{"compound": "cobalt rhodium fluoride (CoRh2F11)", "space_group": "Iba2", "method": "r2SCAN+U+rVV10", "electron occupation of the 3d subshell per cobalt atom": 7.0, "cobalt 3d band centre (filled states only, Fermi level at zero) [eV]": -3.02, "electron occupation of the 4d subshell per rhodium atom": 6.5, "rhodium 4d band centre (filled states only, Fermi level at zero) [eV]": -3.95, "electron occupation of the 2p subshell per fluorine atom": 5.5, "fluorine 2p band centre (filled states only, Fermi level at zero) [eV]": -3.78}
{"compound": "intermetallic Y4Co3", "space_group": "P-3", "method": "DFT-r2SCAN", "electron occupation of the 4d subshell per yttrium atom": 2.1, "yttrium 4d band centre (filled states only, Fermi level at zero) [eV]": -1.64, "electron occupation of the 3d subshell per cobalt atom": 7.9, "cobalt 3d band centre (filled states only, Fermi level at zero) [eV]": -1.94}
{"compound": "nickel tin telluride (Ni2SnTe)", "space_group": "P-6m2", "method": "DFT-r2SCAN", "electron occupation of the 5s subshell per tellurium atom": 1.8, "tellurium 5s band centre (filled states only, Fermi level at zero) [eV]": -12.54, "electron occupation of the 5p subshell per tellurium atom": 4.3, "tellurium 5p band centre (filled states only, Fermi level at zero) [eV]": -4.58}
{"compound": "C11H16N4O5", "space_group": "P2_1", "method": "r2SCAN+rVV10", "electron occupation of the 2p subshell per carbon atom": 2.5, "barycentre of the filled part of the C 2p band referenced to the valence band edge Ev [eV]": -5.58, "electron occupation of the 1s subshell per hydrogen atom": 0.6, "barycentre of the filled part of the H 1s band referenced to the valence band edge Ev [eV]": -6.42, "electron occupation of the 2p subshell per oxygen atom": 4.7, "barycentre of the filled part of the O 2p band referenced to the valence band edge Ev [eV]": -3.73}
{"compound": "C9H9N5O3", "space_group": "Cc", "method": "r2SCAN+rVV10", "electron occupation of the 2p subshell per carbon atom": 2.7, "barycentre of the filled part of the C 2p band referenced to the valence band edge Ev [eV]": -4.74, "electron occupation of the 1s subshell per hydrogen atom": 0.6, "barycentre of the filled part of the H 1s band referenced to the valence band edge Ev [eV]": -6.03, "electron occupation of the 2p subshell per oxygen atom": 4.5, "barycentre of the filled part of the O 2p band referenced to the valence band edge Ev [eV]": -3.36}
{"compound": "ordered Hf0.5Zr0.5Pd2In", "space_group": "P-6m2", "method": "DFT-r2SCAN", "electron occupation of the 5s subshell per indium atom": 1.2, "indium 5s band centre (filled states only, Fermi level at zero) [eV]": -6.18, "electron occupation of the 5p subshell per indium atom": 2.3, "indium 5p band centre (filled states only, Fermi level at zero) [eV]": -2.91}
{"compound": "Rb3YAc2Te6", "space_group": "C2/m", "method": "r2SCAN+rVV10", "electron occupation of the 5s subshell per tellurium atom": 1.7, "barycentre of the filled part of the Te 5s band referenced to the valence band edge Ev [eV]": -9.56, "electron occupation of the 5p subshell per tellurium atom": 4.8, "barycentre of the filled part of the Te 5p band referenced to the valence band edge Ev [eV]": -1.21}
{"compound": "intermetallic Er2Ni2Sn", "space_group": "P4/mbm", "method": "DFT-r2SCAN", "electron occupation of the 5d subshell per erbium atom": 2.3, "erbium 5d band centre (filled states only, Fermi level at zero) [eV]": -2.45, "electron occupation of the 3d subshell per nickel atom": 8.9, "nickel 3d band centre (filled states only, Fermi level at zero) [eV]": -1.80, "electron occupation of the 5s subshell per tin atom": 1.3, "tin 5s band centre (filled states only, Fermi level at zero) [eV]": -7.92}
{"compound": "intermetallic La2Ir3GaAl4", "space_group": "P-4m2", "method": "DFT-r2SCAN", "electron occupation of the 4s subshell per gallium atom": 1.0, "gallium 4s band centre (filled states only, Fermi level at zero) [eV]": -7.31, "electron occupation of the 4p subshell per gallium atom": 2.4, "gallium 4p band centre (filled states only, Fermi level at zero) [eV]": -3.46, "electron occupation of the 3p subshell per aluminum atom": 2.0, "aluminum 3p band centre (filled states only, Fermi level at zero) [eV]": -3.51}
{"compound": "intermetallic Tl8Pb", "space_group": "I4/mmm", "method": "DFT-r2SCAN", "electron occupation of the 6s subshell per thallium atom": 1.6, "thallium 6s band centre (filled states only, Fermi level at zero) [eV]": -5.74, "electron occupation of the 6p subshell per thallium atom": 1.4, "thallium 6p band centre (filled states only, Fermi level at zero) [eV]": -3.26, "electron occupation of the 6s subshell per lead atom": 1.7, "lead 6s band centre (filled states only, Fermi level at zero) [eV]": -8.15}
{"compound": "C2H9N4O4PS", "space_group": "P-1", "method": "r2SCAN+rVV10", "electron occupation of the 2p subshell per oxygen atom": 5.0, "barycentre of the filled part of the O 2p band referenced to the valence band edge Ev [eV]": -3.93, "electron occupation of the 2p subshell per nitrogen atom": 3.8, "barycentre of the filled part of the N 2p band referenced to the valence band edge Ev [eV]": -5.65, "electron occupation of the 3p subshell per sulfur atom": 4.4, "barycentre of the filled part of the S 3p band referenced to the valence band edge Ev [eV]": -1.13}
{"compound": "BiZr2O2", "space_group": "I4/mmm", "method": "DFT-r2SCAN", "electron occupation of the 2p subshell per oxygen atom": 4.9, "oxygen 2p band centre (filled states only, Fermi level at zero) [eV]": -6.62}
{"compound": "Li3CuO3", "space_group": "P42/mnm", "method": "DFT-r2SCAN", "electron occupation of the 3d subshell per copper atom": 9.0, "barycentre of the filled part of the Cu 3d band referenced to the valence band edge Ev [eV]": -2.67, "electron occupation of the 2p subshell per oxygen atom": 5.2, "barycentre of the filled part of the O 2p band referenced to the valence band edge Ev [eV]": -1.86}
{"compound": "LaCmPo6", "space_group": "Amm2", "method": "r2SCAN+rVV10", "electron occupation of the 5d subshell per lanthanum atom": 2.0, "lanthanum 5d band centre (filled states only, Fermi level at zero) [eV]": -2.28, "electron occupation of the 4f subshell per lanthanum atom": 0.2, "lanthanum 4f band centre (filled states only, Fermi level at zero) [eV]": -1.22, "occupation number n_6d per Cm atom": 2.0, "band center ε_6d − EF of occupied Cm states [eV]": -2.77}
{"compound": "Ruddlesden–Popper Sr3Ti2O7", "space_group": "I4/mmm", "method": "DFT-r2SCAN", "electron occupation of the 3d subshell per titanium atom": 2.0, "barycentre of the filled part of the Ti 3d band referenced to the valence band edge Ev [eV]": -3.18, "electron occupation of the 2p subshell per oxygen atom": 5.1, "barycentre of the filled part of the O 2p band referenced to the valence band edge Ev [eV]": -2.02}
{"compound": "potassium thallium beryllium chloride (KTlBeCl4)", "space_group": "P2_1/m", "method": "r2SCAN+rVV10", "electron occupation of the 3p subshell per potassium atom": 6.0, "barycentre of the filled part of the K 3p band referenced to the valence band edge Ev [eV]": -11.45, "electron occupation of the 6s subshell per thallium atom": 1.9, "barycentre of the filled part of the Tl 6s band referenced to the valence band edge Ev [eV]": -2.54, "electron occupation of the 6p subshell per thallium atom": 0.7, "electron occupation of the 3p subshell per chlorine atom": 5.5}
{"compound": "KGdSiTe4", "space_group": "P2_1", "method": "r2SCAN+rVV10", "electron occupation of the 5s subshell per tellurium atom": 1.8, "barycentre of the filled part of the Te 5s band referenced to the valence band edge Ev [eV]": -10.41, "electron occupation of the 5p subshell per tellurium atom": 4.5, "barycentre of the filled part of the Te 5p band referenced to the valence band edge Ev [eV]": -1.87}
{"compound": "BaVOF4", "space_group": "Fdd2", "method": "r2SCAN+U", "electron occupation of the 2p subshell per fluorine atom": 5.7, "barycentre of the filled part of the F 2p band referenced to the valence band edge Ev [eV]": -4.48}
{"compound": "C12H4F4I2N2", "space_group": "P-1", "method": "r2SCAN+rVV10", "electron occupation of the 5p subshell per iodine atom": 4.8, "barycentre of the filled part of the I 5p band referenced to the valence band edge Ev [eV]": -1.60, "electron occupation of the 2p subshell per fluorine atom": 5.2, "barycentre of the filled part of the F 2p band referenced to the valence band edge Ev [eV]": -6.26}
{"compound": "Cu2CdSiSe2S2", "space_group": "C2", "method": "DFT-r2SCAN", "electron occupation of the 3d subshell per copper atom": 9.8, "barycentre of the filled part of the Cu 3d band referenced to the valence band edge Ev [eV]": -1.69, "electron occupation of the 4d subshell per cadmium atom": 10, "barycentre of the filled part of the Cd 4d band referenced to the valence band edge Ev [eV]": -9.00, "electron occupation of the 3p subshell per silicon atom": 2.2, "electron occupation of the 4p subshell per selenium atom": 4.8}
{"compound": "Mn4SiO4(TeO3)Cl2", "space_group": "P21/m", "method": "r2SCAN+U+rVV10", "electron occupation of the 3d subshell per manganese atom": 5.2, "barycentre of the filled part of the Mn 3d band referenced to the valence band edge Ev [eV]": -2.43, "electron occupation of the 3p subshell per silicon atom": 0.9, "barycentre of the filled part of the Si 3p band referenced to the valence band edge Ev [eV]": -5.29, "electron occupation of the 2p subshell per oxygen atom": 5.2, "barycentre of the filled part of the O 2p band referenced to the valence band edge Ev [eV]": -3.93}
{"compound": "SbOF3", "space_group": "Immm", "method": "r2SCAN+rVV10", "electron occupation of the 2p subshell per fluorine atom": 5.6, "barycentre of the filled part of the F 2p band referenced to the valence band edge Ev [eV]": -3.17}
{"compound": "intermetallic Pd8InBi2", "space_group": "Immm", "method": "DFT-r2SCAN", "electron occupation of the 4d subshell per palladium atom": 9.4, "palladium 4d band centre (filled states only, Fermi level at zero) [eV]": -2.80, "electron occupation of the 5s subshell per indium atom": 1.1, "indium 5s band centre (filled states only, Fermi level at zero) [eV]": -6.45, "electron occupation of the 5p subshell per indium atom": 2.0, "indium 5p band centre (filled states only, Fermi level at zero) [eV]": -3.72}
{"compound": "lithium cadmium plutonium chloride (Li2CdPuCl8)", "space_group": "P2/m", "method": "r2SCAN+U", "electron occupation of the 4d subshell per cadmium atom": 10, "barycentre of the filled part of the Cd 4d band referenced to the valence band edge Ev [eV]": -6.61, "electron occupation of the 6d subshell per plutonium atom": 2.2, "electron occupation of the 5f subshell per plutonium atom": 4.8, "barycentre of the filled part of the Pu 5f band referenced to the valence band edge Ev [eV]": -1.83, "electron occupation of the 3p subshell per chlorine atom": 5.5}